First-principles data

- ScPtGaAl, (110) film, about 12 Å thick (on the ordered crystal's own axes), with Lu for the outermost Sc: rev-vdW-DF2 D(E) averaged from about 0.2 eV below to about 0.2 eV above EF 0.484 states/eV per atom
- monoclinic Ba2AgCu (space group P2_1/m), (010) surface, 9.3 Å film: PBEsol D(E) averaged from about 0.2 eV below to about 0.2 eV above EF 0.810 states/eV per atom
- monoclinic K2VBr6 (space group C2/m): PBEsol D(E) averaged from about 0.2 eV below to about 0.2 eV above EF 0.685 states/eV per atom, electron spin polarization in an energy window around EF 100 %, highest spin magnetic moment among all atomic sites 1.063 μB
- monoclinic NbMoS2Se2 (space group Cm), 2D form, 1 layer: TM D(E) averaged from about 0.2 eV below to about 0.2 eV above EF 0.545 states/eV per atom
- tetragonal YScSn (space group P4/nmm): HSE06 D(E) averaged from about 0.2 eV below to about 0.2 eV above EF 0.421 states/eV per atom
- monoclinic Fe2PtNi4 (space group Cm), (010) surface, 6.4 Å film: PBEsol D(E) averaged from about 0.2 eV below to about 0.2 eV above EF 1.038 states/eV per atom, electron spin polarization in an energy window around EF -64.25 %, highest spin magnetic moment among all atomic sites 3.055 μB
- BaZnAl3, (100)-oriented film, about 13 Å thick: optB88-vdW (remark: doubtful) D(E) averaged from about 0.2 eV below to about 0.2 eV above EF 0.461 states/eV per atom
- tetragonal HfTiCu (space group P4/nmm), (110) surface, 6.5 Å film: r2SCAN+rVV10 D(E) averaged from about 0.2 eV below to about 0.2 eV above EF 1.321 states/eV per atom
- monoclinic AgCuAl (space group P2_1/m), (010) surface, 11.0 Å film: r2SCAN (remark: doubtful) D(E) averaged from about 0.2 eV below to about 0.2 eV above EF 0.247 states/eV per atom
- TiCu4 (space group I4/m), (100) surface, 8.7 Å film: r2SCAN D(E) averaged from about 0.2 eV below to about 0.2 eV above EF 0.601 states/eV per atom
- BaAgGaGe2 (space group I-4m2), (100) surface, 4.6 Å film: optB86b-vdW D(E) averaged from about 0.2 eV below to about 0.2 eV above EF 0.542 states/eV per atom
- TaMoN2 (space group P-6m2), (11-20) surface, 4.3 Å film: optB88-vdW D(E) averaged from about 0.2 eV below to about 0.2 eV above EF 0.535 states/eV per atom
- tetragonal ZrPd5Ag2 (space group I4/mmm): HSE06 D(E) averaged from about 0.2 eV below to about 0.2 eV above EF 0.298 states/eV per atom
- TaPt2, (001) film, about 10 Å thick, with Pd for the outermost Pt: HSE06 D(E) averaged from about 0.2 eV below to about 0.2 eV above EF 0.571 states/eV per atom
- monoclinic Pt2NiCuAl6 (space group Cm), (010) surface, 6.2 Å film: HSE06 (remark: doubtful) D(E) averaged from about 0.2 eV below to about 0.2 eV above EF 0.321 states/eV per atom
- tetragonal ZrVAg (space group P4/nmm): r2SCAN+SOC D(E) averaged from about 0.2 eV below to about 0.2 eV above EF 0.841 states/eV per atom